TaGeBi (P4/nmm), cell parameters taken from TaGeSb by vdW-DF3-opt2 -> density of electronic states g(E) within roughly 0.2 eV on either side of the Fermi level 0.313 states/eV per atom
Sc4Pt3Zn (P4/mmm), +0.8% biaxial strain in the (001) plane by PBEsol -> density of electronic states g(E) within roughly 0.2 eV on either side of the Fermi level 0.571 states/eV per atom, mean in-plane stress σ∥ (positive = tensile) 1.350 GPa
PtTi4Al5 (P4/m), +2.4% uniaxial strain along [001], other dimensions held by BLYP -> density of electronic states g(E) within roughly 0.2 eV on either side of the Fermi level 0.622 states/eV per atom
Ta3Co (Cmcm) by HSE06 (remark: doubtful: a missing or small moment may come from starting with too little spin, or none) -> density of electronic states g(E) within roughly 0.2 eV on either side of the Fermi level 0.859 states/eV per atom
Sc3SnO (Pm-3m) by MGGAC -> density of electronic states g(E) within roughly 0.2 eV on either side of the Fermi level 0.957 states/eV per atom
HfNiGeSi (P4/nmm) by PBEsol -> density of electronic states g(E) within roughly 0.2 eV on either side of the Fermi level 0.541 states/eV per atom
Co7Ni2Cu (P3m1), external pressure of 12 GPa by r2SCAN -> density of electronic states g(E) within roughly 0.2 eV on either side of the Fermi level 0.632 states/eV per atom, spin polarisation in the vicinity of the Fermi level -60.34 %, largest atomic spin magnetic moment 1.812 μ_B
TiMnSb (P4/nmm), under +3.38% shear between [001] and [100] by LDA (VWN) -> density of electronic states g(E) within roughly 0.2 eV on either side of the Fermi level 0.546 states/eV per atom
ordered HgBeS1.5Te0.5 (P4mm) by r2SCAN-L -> density of electronic states g(E) within roughly 0.2 eV on either side of the Fermi level 0.321 states/eV per atom
Ti6In2N (P-3m1), external pressure of 4.5 GPa by r2SCAN -> density of electronic states g(E) within roughly 0.2 eV on either side of the Fermi level 1.042 states/eV per atom
ZrNb3Co (R3m) by PBEsol -> density of electronic states g(E) within roughly 0.2 eV on either side of the Fermi level 0.971 states/eV per atom
Sc5FeAg4 (P4/mmm) by MS1 -> density of electronic states g(E) within roughly 0.2 eV on either side of the Fermi level 0.660 states/eV per atom
MoRhNiAg (P4mm) by HSE12s -> density of electronic states g(E) within roughly 0.2 eV on either side of the Fermi level 0.849 states/eV per atom, average vF 4.080 10⁵ m/s
BaCaHg2As2 (P-3m1) by r2SCAN -> density of electronic states g(E) within roughly 0.2 eV on either side of the Fermi level 0.348 states/eV per atom
NpAsSe (P4/nmm) by WC -> density of electronic states g(E) within roughly 0.2 eV on either side of the Fermi level 1.986 states/eV per atom, spin polarisation in the vicinity of the Fermi level 91.10 %, largest atomic spin magnetic moment 3.429 μ_B
AgCu3 (C2/m) by LDA -> density of electronic states g(E) within roughly 0.2 eV on either side of the Fermi level 0.296 states/eV per atom, average vF 10.14 10⁵ m/s